| Formula | Symmetry | Case | Method | Result |
|---|---|---|---|---|
| SnTh5O12 | Pca21 | wavelength: 248, thickness: 2000, diameter: 80, bias: 5, gap: HSE06, bands: semilocal | a photodiode's simulation (drift-diffusion, with HSE06's gap and AMSET on r²SCAN's bands) | PD bandwidth 3.32 GHz; photodiode quantum efficiency (QE) at 248 nm 99 %; efficiency-bandwidth product 3.30 GHz; photodiode saturation current density 687.7 A/cm² |
| Sr11Sb10 | Immm | - | r²SCAN+rVV10 | E_f -1.20 eV per atom |
| Cs2TlP7 | Cm | - | DD-r²SCANH with spin-orbit coupling | calculated band gap 2.66 eV |
| TlZnLaSr | F-43m | - | r2SCAN | K0 41 GPa |